First-principles data

A vacancy of O next to a vacancy of O in theta-Al2O3 (C2/m) (charge -1, spin 1/2, on the O site with 3 Al at a mean 1.83 Å and the O site with 3 Al at a mean 1.79 Å, about C1 symmetry, nucleus: Al with 3 O at 1.81 to 1.91 Å, 2.93 Å from the atom with the most spin) was studied in DD-PBE0 on HSE06 geometries, where its ²⁷Al CQ equals -11.8 MHz and its Voronoi spin population of the atom equals 0.164 electrons.
A zinc substitutional on aluminum next to a zinc substitutional on aluminum (Zn_{Al}–Zn_{Al}) in 2H-aluminum nitride (charge +1, spin 3/2, about Cs symmetry, nucleus: Al with 4 N at 1.88 to 1.89 Å, 3.73 Å from the atom with the most spin, mean of 2 alike) was studied in DD-PBE0 on HSE06 geometries, where its ²⁷Al CQ equals -2.28 MHz and its Voronoi spin population of the atom equals 0.001 electrons.